Simulation summary

transition-state theory on ωB97M-V//r2SCAN+rVV10 gives the reaction [C2H2N3]* + HfCl4 → Cl* + [C2H2N3]HfCl3 at a full inhibitor layer of 1,2,4-triazole (bound by triazole + OH* → C2H2N3* + H2O; 3.4 per nm²) on amorphous SiO2 with 4.1 OH/nm² (1.45 nm² supercell, gas pressure 10 Pa) (remark: not checked against measurements; an unconfirmed saddle; one patch of a glass that a learned potential made; the slab has a lower form; with estimated vibrations) a base-10 logarithm of the per-site net rate in s⁻¹ at 150 °C, assuming no competing reactions of -10.3, a base-10 logarithm of the per-site net rate in s⁻¹ at 250 °C, assuming no competing reactions of -5.9 and a base-10 logarithm of the per-site net rate in s⁻¹ at 350 °C, assuming no competing reactions of -3.0.